Calculated properties

1. the reaction Ir(acac)3* → Ir(CH3C(O)CC(CH3)O)(acac)2* + H* on Ir(211) precovered with 5.5 O per nm², 1.82 nm² cell, acac: acetylacetonate: RPBE//rev-vdW-DF2 (remark: the layer rearranges into a higher form than its reference, and a lower one may exist; the search may have missed a lower arrangement of the layer) change in transition-state energy from the clean surface, with both energies relative to the gas 1.21 eV
2. reaction SiH3N(CH3)2 + CH3CH2OH → SiH2(N(CH3)2)(OCH2CH3) + H2 in the gas phase: transition-state theory with Eckart tunneling on ωB97M-V//ωB97X-D3(BJ) (remark: this method missed its lab check on rates) log10 per-collision reaction probability (HPL, 100 °C) -20.9, log10 per-collision reaction probability (HPL, 200 °C) -17.9, log10 per-collision reaction probability (HPL, 300 °C) -15.9, log10 per-collision reaction probability (HPL, 400 °C) -14.4
3. InAlP2 [P-4m2], Bi dopant on an Al site, chemical potentials referenced to the elemental phases: rev-vdW-DF2 with HSE06 band edges (remark: not checked against measurements) defect formation energy E^f for a mid-gap Fermi level 2.81 eV, most stable charge state with the Fermi level at midgap 0.00 e
4. Ti(CH3)2Cp adsorbed on Si/Ti-terminated Ti5Si3(0001): optB88-vdW//rev-vdW-DF2 (remark: the same calculation in rev-vdW-DF2 missed its lab check; the program warned about an electronic state) formation energy E_f with respect to solid titanium and gaseous CH4 and H2 3.46 eV
5. vacancy-compensated Al-doped Pca2₁ Hf0.5Zr0.5O2, Al on 6.25% of cation sites and vacancies on 1.56% of O sites, in-plane cell vectors of the polar phase's (001) plane scaled by +1% biaxial strain, own orientation of lowest energy, one special quasi-random Hf15Zr15Al2O63 cell: r2SCAN (remark: not checked against measurements) relative energy (polar Pca2_1 film = 0) -5.0 meV per formula unit
6. Nb [Im-3m], random distribution of interstitial fluorine, concentration of 6.0 per 100 host sites, no thermal vibrations, isotropic average: PBEsol + Kubo-Greenwood (remark: not checked against measurements) ρ_0 33.7 μΩ cm, residual resistivity per unit defect concentration 5.6 μΩ cm per % of sites
7. CH3CH(CH2)CH3 ligand loss, Al(CH3CH(CH2)CH3)3* → Al(CH3CH(CH2)CH3)2* + CH3CH(CH2)CH3*, on the Al/Sc-terminated Al3Sc(111) surface carrying 6.9 preadsorbed Cl atoms per nm², supercell area of 2.03 nm²: rev-vdW-DF2 (remark: this method missed its lab check on clean surfaces' barriers; the layer rearranges into a higher form than its reference, and a lower one may exist; it binds differently on the clean surface) change in transition-state energy from the clean surface, with both energies relative to the gas 1.24 eV
8. the gas-phase reaction YCl2(OMe) → YCl2 + OMe: a collision-limit estimate on PBE0-D3(BJ) (remark: not checked against measurements) common logarithm of an upper bound on the high-pressure-limit rate constant in s⁻¹ at 200 °C -33.8, common logarithm of an upper bound on the high-pressure-limit rate constant in s⁻¹ at 300 °C -24.7, common logarithm of an upper bound on the high-pressure-limit rate constant in s⁻¹ at 400 °C -18.3
9. (10-10) surface of α (corundum, R-3c) Ga2O3, Δμ_H2O = -1.5 eV relative to a free H2O molecule at 0 K, lowest-energy termination found: r²SCAN+rVV10 (remark: not checked against measurements) H2O surface density 4.5 H2O per nm²
10. MgO [Fm-3m], Li on Mg's site next to Sc on Mg's site, charge +1, spin 1/2, about Cs symmetry, nucleus: Sc with 6 O at 2.06 to 2.13 Å, part of the defect, 3.6 Å from the atom with the most spin: HSE06 (remark: HSE06, which gave the structure, may spread the hole too far) site spin magnetisation (Voronoi-cell integration) -0.001 electrons, d contribution to the site's PAW-sphere spin magnetisation -0.001 electrons
11. CO on AlN(10-10) with every top Al capped by one OH and every top N capped by one H, molecular adsorbate, areal density 1.08 nm⁻²: ωB97M-V//r²SCAN+rVV10 (remark: not checked against measurements; the surface is metastable, as it has a lower form) adsorption energy E_ads (negative = exothermic) -0.20 eV
12. single Pt adatom at a close-packed step on vicinal W(110): transition-state theory on r²SCAN+rVV10 (remark: this method missed its lab check on barriers; a lower route may have been missed; the slab's magnetism may be an artefact) jump rate per path over the step edge to the lower terrace at 25 °C 13 s⁻¹, jump rate per path over the step edge to the lower terrace at 100 °C 1800 s⁻¹, jump rate per path over the step edge to the lower terrace at 250 °C 530000 s⁻¹, jump rate per path over the step edge to the lower terrace at 400 °C 1.2e+07 s⁻¹
13. amorphous gallium-zinc oxide (1:5 Ga:Zn), Zn atom (bonded to 4 O; 2.38 Å from the defect) at interstitial H (charge +1; as a hydroxyl; nearest metals Zn at 2.3 Å, Zn at 2.4 Å, Zn at 2.4 Å, Ga at 2.6 Å and Zn at 3.1 Å): LAK on r²SCAN geometries (remark: such values missed their lab check; a learned potential made the glass; includes a lasting rearrangement of the glass) zinc-67 quadrupolar coupling C_Q 10.3 MHz
14. normal spinel MgAl2O4, Nb dopant on a Mg site: r²SCAN with HSE06 band edges (remark: less sure for a partly filled d or f shell; an unsure finite-size correction; the host's gap may be too narrow) (3+/2+) thermodynamic transition level above the valence band edge 3.10 eV, (3+/2+) thermodynamic transition level below the conduction band edge 4.08 eV
15. amorphous indium-gallium oxide (3:1 In:Ga), In atom (bonded to 5 O; 3.89 Å from the defect) at interstitial H (charge -1; as a hydroxyl; nearest metals Ga at 2.3 Å, In at 2.4 Å, Ga at 2.6 Å, In at 2.6 Å and In at 3.4 Å): LAK on r²SCAN geometries (remark: such values missed their lab check, which had only other elements; a learned potential made the glass; it may ionize in a larger cell; metals trap two of the electrons, and in HSE06 such forms are almost never as stable as charge +1) QCC C_Q for In-115 -108 MHz
16. HCOOH on PF3-precovered Mo(110) (3.6 PF3/nm²), supercell area of 1.12 nm²: RPBE//rev-vdW-DF2 (remark: the same calculation in rev-vdW-DF2 missed its lab check on clean surfaces) E_ads (negative if bound) -0.67 eV, weakening of adsorption relative to the clean surface (positive if weaker) 0.00 eV
17. a shorted capacitor of polar (Pca21) Hf0.5Zr0.5O2 (001) between Ti-ended TiN(111) electrodes, 8 cation planes thick, ordered alloy, rock-salt TiN strained to fit the film, single domain, polarization counted from cubic fluorite, with Si in place of all the outermost cations at its top interface, polarized toward the top interface: PBEsol on r²SCAN+rVV10 geometries (remark: not checked against measurements; an interface reacted) out-of-plane electric field E_z inside the film (negative if antiparallel to P) -2.2 MV/cm
18. amorphous In-Ga-Zn oxide (In:Ga:Zn = 5:1:3), Zn atom (bonded to 3 O; 3.88 Å from the defect) at an O vacancy holding one H (charge -1; as H on metal; the missing O was bonded to 2 In, 1 Ga and 1 Zn; nearest metals Ga at 1.8 Å, In at 2.1 Å, In at 2.2 Å, Zn at 2.2 Å and In at 3.5 Å): r2SCAN (remark: such values missed their lab check; a learned potential made the glass; it may ionize in a larger cell; metals trap two of the electrons, and in HSE06 such forms are almost never as stable as charge +1) zinc-67 quadrupolar coupling C_Q 56.1 MHz, electric field gradient asymmetry parameter 0.41
19. single Rh-for-Si substitution 3.1 Å beneath the terminating Ni layer of δ-Ni2Si(100), indexed with b < a < c: RPBE on rescaled rev-vdW-DF2 geometries (remark: the same calculation in rev-vdW-DF2 missed its lab check on pure metals; a whole plane shifted sideways, so it may depend on the slab's size) segregation energy relative to the equivalent site 3.5 Å below the surface (negative if this site is favored) -0.12 eV
20. pristine (0001) facet of Ti, ordered monolayer of the phosphonic acid C18H39O3P (R-PO(OH)2 → RPO3H* + ½ H2, R = octadecyl), areal density 3.37 nm⁻², 1-molecule supercell: rev-vdW-DF2 (remark: not checked against measurements; r2SCAN+rVV10's magnetism here may be an artefact; a packing with broken molecules is lower, so the layer may not last; without spin, though the layer may be magnetic) energy change per molecule on reaction of the gas with the uncoated surface (negative if energy is released) -5.26 eV, monolayer formation energy per unit area from the uncoated surface and the gas (negative if favourable) -17.7 eV/nm²
21. ZB GaAs, Mg–Li complex (Mg_{Ga}–Li_{i}), charge 0, C2v symmetry, local vibrational mode: the highest of 6, shared by the defect's Mg and Li: RPBE at r²SCAN's lattice harmonic wavenumber for a supercell of 64 lattice sites with single-k-point sampling 397 cm⁻¹
22. Pd-doped stepped Ru(10-15) (one dopant atom on the Ru site 2.3 Å below the surface): RPBE on rescaled rev-vdW-DF2 geometries (remark: the same calculation in rev-vdW-DF2 missed its lab check on pure metals) substitutional formation energy E_form (Pd supplied by solid palladium, Ru removed to solid ruthenium) 0.72 eV, segregation energy relative to the equivalent site 3.9 Å below the surface (negative if this site is favored) 0.21 eV
23. C adatom on Re(0001): r²SCAN+rVV10 (remark: this method missed its lab check on barriers) E_a for hopping along the fast-diffusion direction 0.477 eV
24. gas-phase dissociation SbMe2(OSiMe3) → SbMe2 + OSiMe3: CCSD(T)//ωB97X-D3(BJ) (remark: not checked against measurements) 0 K bond dissociation energy 3.84 eV
25. (0001) face of alpha-quartz SiO2 bearing 9.7 geminal silanols per square nanometer, etch step (*O)SiF3 + FNO(g) → *ONO + SiF4(g) (FNO breaking the last Si-O back bond; once the site has reacted with 1 HF), cell area 1.44 nm²: transition-state theory on r²SCAN+rVV10 (remark: this method missed its lab check on barriers; a lower path may exist) log10 of the elementary-step rate per free surface site in s⁻¹ from the gas at p = 1 Torr and T = 25 °C -9.9, log10 of the elementary-step rate per free surface site in s⁻¹ from the gas at p = 1 Torr and T = 250 °C -5.5, log10 of the elementary-step rate per free surface site in s⁻¹ from the gas at p = 1 Torr and T = 600 °C -2.9, log₁₀(k / 1 s⁻¹), barrier crossing from an intermediate, T = 25 °C -2.9, log₁₀(k / 1 s⁻¹), barrier crossing from an intermediate, T = 250 °C 4.0, log₁₀(k / 1 s⁻¹), barrier crossing from an intermediate, T = 600 °C 7.7
26. Mg-Mo co-doped m-HfO2 (P21/c), 3.12 cat% Mg and 3.12 cat% Mo, zero pressure, one Hf30MgMoO64 SQS: r²SCAN+rVV10 average dynamical charge of Mg, Born (transverse) 2.39 e, average dynamical charge of Hf, Born (transverse) 5.16 e, average dynamical charge of Mo, Born (transverse) 6.31 e, average dynamical charge of O, Born (transverse) -2.55 e
27. bare m-ZrO2(-111) surface, recoil ejection of O from the surface, outermost O held by 2 O-Zr bonds to the surface, knocked at 50° to the outward normal with a random open azimuth, 16.78 eV recoil, single trajectory, 1.33 nm² slab cell, 0 K: r²SCAN molecular dynamics perpendicular kinetic energy E_⊥ of O at 5.82 fs 6.33 eV, perpendicular kinetic energy E_⊥ of O at 12.09 fs 4.87 eV, perpendicular kinetic energy E_⊥ of O at 18.98 fs 3.09 eV, perpendicular kinetic energy E_⊥ of O at 28.28 fs 1.84 eV, perpendicular kinetic energy E_⊥ of O at 40.44 fs 1.21 eV, perpendicular kinetic energy E_⊥ of O at 54.45 fs 0.98 eV
28. the reaction AlI3* → AlI2* + I* on Al/Ni-terminated NiAl(110) precovered with 8.5 CO per nm², 0.94 nm² cell: rev-vdW-DF2 (remark: this method missed its lab check on clean surfaces' barriers; any barrier to entering the layer is left out) transition-state level on the energy profile, with the gas-phase reactant as zero 0.15 eV
29. InGaZnO4 (amorphous, low density, 4.75 g/cm³), O atom (neighbours Ga at 2.01 Å (which has 4 O), Zn at 2.05 Å (4 O), Zn at 2.06 Å (4 O), In at 2.23 Å (6 O); 2.28 Å from the defect) at an O vacancy (charge +2; the missing O was bonded to 2 Ga and 2 Zn; nearest metals Ga at 1.7 Å, Zn at 2.1 Å, Ga at 2.5 Å, Zn at 2.7 Å and Ga at 3.1 Å): HSE06 on r²SCAN geometries (remark: such values missed their lab check; a learned potential made the glass; includes a lasting rearrangement of the glass; the sign means little, as η is near 1) nuclear quadrupole coupling constant C_Q of ¹⁷O 4.11 MHz, electric field gradient asymmetry parameter 0.85
30. nitrided SiO2/4H-SiC (polar faces), Si atom (bonded to 2 O at 1.57 to 1.61 Å, 1 H at 1.67 Å and 1 N at 1.68 Å; bonded to the added H; 1.5 Å into the amorphous SiO2 from the interface at the Si face (0001) of 4H-SiC) at an O vacancy with added H (charge +1; 0.8 Å into the amorphous SiO2 from the interface at the Si face (0001) of 4H-SiC) in a stack: PBEsol ΔSCF on HSE06 geometries (remark: atoms' shifts narrowly missed their lab check; one small model of the interface; a lower structure may be missing; the frozen core made Si's shifts 12% too large in test molecules; includes this model's interface dipole) Si 2p binding energy shift with respect to the average in the interior of defect-free 4H-SiC 2.48 eV, Si 2p binding energy shift due to initial-state effects, relative to the line averaged over the 4H-SiC interior before the defect is introduced 1.86 eV, core-hole screening component of the silicon 2p XPS shift from the mean peak position inside the 4H-SiC without the defect 0.62 eV
31. InN(10-10) clean surface, reaction C3H8(g) → CH(CH3)2* + H* (dissociative adsorption; CH(CH3)2 goes to the In atom and H to the N atom) at two top atoms that face each other across a trough (bare In and bare N), 1.61 nm² supercell: r²SCAN+rVV10 (remark: not checked against measurements) adsorption energy before reaction, E(adsorbed) − E(separated) -0.50 eV, energy change on going from the separated reactants to the product -1.23 eV
32. the reaction OH* → H* + O* on Al/Rh-terminated RhAl(110) precovered with 5.9 Al(CH3) per nm², 1.01 nm² cell: rev-vdW-DF2 (remark: this method missed its lab check on clean surfaces' barriers; the layer rearranges into a higher form than its reference, and a lower one may exist; only an estimate, as no saddle converged) change in transition-state energy from the clean surface, with both energies relative to the gas 0.85 eV